First-principles data

Mn1 Ta1 (space group Pm3̄m, No. 221); PBEsol+DMFT at 600 K with a fixed double counting, paramagnetic; energy gap from paramagnetic DMFT: 0.0 eV; m*/m_band (DMFT): 1.17; DMFT-calculated electronic heat capacity coefficient per f.u.: 1.3 mJ/(mol K²); maximum DMFT instantaneous local moment √⟨m_z²⟩: 1.75 Bohr magnetons; largest long-lived local moment along one axis in paramagnetic DMFT: 0.06 Bohr magnetons
YScFe2CoIr (space group Cm), compare: mixture; RPBE against the same mixture relaxed again; RPBE formation energy with respect to the mixture of competing phases: 24 meV atom⁻¹
La3O4 (space group P-3m1); r2SCAN; formation energy: -3.50 eV atom⁻¹
Co1 In2 Rh1 (space group Fm3̄m, No. 225), (210) slab; r2SCAN; work function: 4.33 eV
In1 Te2 (space group I4/m, No. 87); r²SCAN+rVV10; net magnetization: 0.00 μB per atom
Cs2NaAlBi2 (space group Ibam); PBEsol-1/2; direct–fundamental bandgap difference ΔEg (PBEsol-1/2): 0.13 eV
Mn7Ir (space group Fm-3m), (331) surface; r2SCAN; surface formation energy: 1.95 J/m^2
Al5 Ca1 P3 (space group P2₁/c, No. 14); r2SCAN; net magnetization: 0.00 μB per atom
Cu2MnSn3O8 (space group R-3m); r²SCAN+U; ρ_calc: 6.22 g/cm3; decomposition energy (negative if stable): 139 meV atom⁻¹; D(EF): 0.02 per eV per atom
Al1 Co2 Fe1 (space group P4/mmm, No. 123), (103) slab; r2SCAN; surface formation energy: 2.62 J/m^2
Li3MnSiO4(O2) (space group P21/m); HSE06; largest local moment: 3.39 Bohr magnetons; Js: 0.00 T; ferromagnetic stabilization energy relative to the lowest competing magnetic order: -2 meV per magnetic atom
Mg1 Pt1 Te2 (space group C2/m, No. 12), without spin polarization; r2SCAN; volume per atom: 25.6 Å3/atom
Mo3 N4 (space group Pmma, No. 51); r2SCAN; net magnetization: 0.00 μB per atom
TaReB4 (space group P-6m2), (10-11) surface; r2SCAN; surface formation energy: 3.24 J/m^2
O6 S1 Sr3 (space group P1̄, No. 2); r2SCAN; ρ_calc: 4.26 g/cm3; decomposition energy (negative if stable): 43 meV atom⁻¹; cohesive energy per atom: 5.14 eV atom⁻¹
C2 Cr2 Ge1 Ti1 (space group P6₃/mmc, No. 194), double counting: fixed, bands: r2scan, kelvin: 600; r²SCAN+DMFT at 600 K with a fixed double counting; magnetic-ion contribution to the states at the poorer edge of the DMFT gap (0 if there is no gap or a wide band sets it): 0.00 %